Calculated properties

r²SCAN+D3(BJ) run on Nb1 Pt2 Se6 Ta1 Te2 in P3m1, No. 156, 1/1 SL finished: theoretical energy band gap = 0.00 eV
LDA run on BiInP2 in R3m finished: theoretical energy band gap = 0.00 eV